Compound & Case & Functional & Remark & Result \\
\hline
reaction Al(iPr-amd)* → Al* + iPr-amd* on Al/Cu-terminated η2-CuAl(001) (axes b < c < a) & iPr-amd: N,N'-diisopropylacetamidinate & harmonic transition-state theory on rev-vdW-DF2 & this method missed its lab check on barriers & decadic logarithm of the forward rate coefficient in s⁻¹ at 200 °C 5.9; decadic logarithm of the forward rate coefficient in s⁻¹ at 300 °C 7.0; decadic logarithm of the forward rate coefficient in s⁻¹ at 400 °C 7.9; 300 °C reverse rate constant per site at unit coverages, log10(k/s⁻¹) 3.5 \\
amorphous In-Ga oxide (In:Ga = 1:1) & Ga atom (with a share of the trapped electrons; neighbours O at 1.89 and 2.03 Å; H at 1.70 Å; nearest metal In at 2.64 Å; 1.53 Å from the defect) at an O vacancy holding one H (charge -1; as H on metal; the missing O was bonded to 3 In and 1 Ga; nearest metals Ga at 1.5 Å, In at 2.4 Å, In at 2.4 Å, In at 2.5 Å and Ga at 3.6 Å) & DFT-r2SCAN & a learned potential made the glass; it may ionize in a larger cell; metals trap two of the electrons, and in HSE06 such forms are almost never as stable as charge +1 & n$_{s}$(defect) − n$_{s}$(no defect) within the same atom's sphere 0.15 \\
In-Zn-O in the amorphous phase (In:Zn at. ratio 5:1) & O atom (of those within 4 Å) whose 1s level changes most at an O vacancy (charge 0) & r2SCAN with half a core hole & such values missed their lab check; a learned potential made the glass; most sites may ionize in a larger cell; some sites aren't minima in HSE06; some sites include a lasting rearrangement of the glass & site-averaged O K-edge NEXAFS centroid for the 3 atoms with a first coordination shell of 2 In and 2 Zn (528–548 eV window, 1 eV broadening, calibrated to the experimental peak position of ZnO) 538.54 eV; E$_{centroid}$ (O K-edge XAS, 528–548 eV, 1 eV broadening, calibrated to expt. ZnO peak, avg. of the 4 sites bonded to 3 In) 538.42 eV; site-averaged O K-edge NEXAFS centroid for the 8 atoms with a first coordination shell of 3 In and 1 Zn (528–548 eV window, 1 eV broadening, calibrated to the experimental peak position of ZnO) 538.26 eV; E$_{centroid}$ (O K-edge XAS, 528–548 eV, 1 eV broadening, calibrated to expt. ZnO peak, avg. of the 4 sites bonded to 4 In) 538.06 eV; chemical shift of the O K-edge NEXAFS onset from the same atom's defect-free value, mean across 21 sites -0.35 eV; O K-edge absorption onset shift relative to the same atom without the defect, minimum over 21 sites -0.81 eV \\
interstitial H near the interface of Si$_{3}$N$_{4}$ with Al$_{0.25}$Ga$_{0.75}$N of either polarity & 2.0 Å into the amorphous Si3N4 from interface 2, the N face, (000-1), of Al0.25Ga0.75N against Si3N4, bonded to 1 N at charge +1, bonded to 1 N at charge -1 & DFT-r2SCAN & one site in one model; includes a wider rearrangement of the stack; the defect moves or rebonds away from this site; the H stays a proton, with its electrons on the stack's own atoms; not converged with the cell's size; the same calculation in HSE06 missed its lab check & thermodynamic charge transition level ε(+1/-1) referenced to the Al$_{0.25}$Ga$_{0.75}$N valence band maximum 1.87 eV \\
(100)-oriented LiF surface & ligand transfer F* + SnCl2 → Cl* + SnFCl, which hands Cl to a top Li atom (originally bonded to 5 F), periodic surface cell, 1.18 nm² in area & rev-vdW-DF2//r2SCAN+rVV10 & r2SCAN+rVV10 missed its lab check on barriers; no saddle was found; the product has a lower form & energy barrier from the adsorbed state 2.88 eV \\
α-cristobalite SiO$_{2}$(101) surface with 4.9 single silanol groups per nm² & band of the Hf-Cl stretch of Cl bonded to Hf (mixed with the torsion of OH bonded to Si; one mode per cell) at the reacting site after the step O-HfCl3* + O → O-HfOCl2* + Cl (earlier: HfCl4 binds at O-H and loses Cl as HCl), computational cell 1.6 nm² in area & r2SCAN+rVV10 & not checked against measurements; the product may have lower forms; less sure, as it couples to atoms that were held & out-of-plane IR intensity per cell 21 km/mol \\
Si(100)-(2×1) with every dimer capped by one NH$_{2}$ and one H, the NH$_{2}$ groups aligned on one side of the row & Cl atom (bonded to Si; Cl-Si 2.13 Å) of intact adsorbed SiCl4, coverage = 0.85/nm2 & PBEsol ΔSCF on r2SCAN+rVV10 geometries & not checked against measurements & Cl 2p3/2 binding energy minus that of Cl bonded to Si in gaseous SiCl$_{4}$ -3.53 eV \\
h-BN monolayer, free-standing, with a 21.8° tilt grain boundary of 5- and 7-membered rings with like-atom N-N bonds, and one Cd atom & - & HSE06+rVV10 on r2SCAN+rVV10 geometries & the same calculation in r2SCAN+rVV10 missed its lab check & depth of the deepest binding site below the free-atom energy (positive if bound) 0.20 eV; E$_{TS}$ − E$_{free}$ atom for penetration through the sheet 5.25 eV; relative energy of the deepest site (zero: adatom on pristine sheet) -0.04 eV; saddle-point energy for permeation through the sheet, relative to an adatom on the pristine sheet 5.42 eV \\